Simulation summary

According to DFT (PBEsol), Na2Li4InSb in R-3m has a V/N of 20.2 Å³ per atom.

At the PET-OMat-S (machine-learned potential) level, Cu4Ag2GaSn in Amm2 shows a V/N of 15.3 Å³ per atom.